Computed values

Within r²SCAN, CuNbO3 in R-3 (remark: doubtful) is found to have a hole mass (harmonic mean over directions) of 4.713 m_e.
Within mTASK, ZrTeSe4 in P2/m (remark: doubtful) is found to have a hole mass (harmonic mean over directions) of 0.367 m_e.
Within GGA-PBEsol, Ba2ZnNSb in P21/m is found to have a hole mass (harmonic mean over directions) of 0.222 m_e.
NaMgCuF6 in P312 was studied in mBEEF (remark: doubtful), where its hole mass (harmonic mean over directions) equals 7.314 m_e.
BaSr3O3 in R3m was studied in GGA-PBEsol, where its hole mass (harmonic mean over directions) equals 1.101 m_e, its shear modulus (Hill average) equals 12.98 GPa, its Young's modulus (Hill average) equals 35.22 GPa, its highest zone-centre vibration of the computed cell equals 355.1 cm⁻¹, its energy of mixing from Ba4O3 and Sr4O3 in the P-43m structure equals 6.957 meV/atom and its Poisson's ratio (Hill average) equals 0.357.
ZnCd2Te3 in Cmc2_1 was studied in GLLB-SC, where its hole mass (harmonic mean over directions) equals 0.242 m_e.
Cs2CoSeSF in P3m1 was studied in GGA-PBEsol (remark: doubtful), where its hole mass (harmonic mean over directions) equals 2.586 m_e.
Within HSE06+D3(BJ), In3GaTeSe2S in Pm is found to have a hole mass (harmonic mean over directions) of 0.290 m_e.
Within mBEEF, CsLu2Br7 in Cmmm (remark: doubtful) is found to have a hole mass (harmonic mean over directions) of 2.249 m_e.
Ca2MgO3 in P-3m1 was studied in r2SCAN+D3(BJ), where its hole mass (harmonic mean over directions) equals 0.940 m_e.
K2HfF6 in P-62m was studied in r²SCAN (remark: doubtful), where its hole mass (harmonic mean over directions) equals 8.080 m_e.
AuGaSe2 in I-42m was studied in r2SCAN+D3(BJ)-ATM+SOC, where its hole mass (harmonic mean over directions) equals 0.581 m_e.